DFT results

## ⅔ H + ⅓ F on Si(111) at −1% strain
LDA results
grafting reaction energy: -0.294 eV per site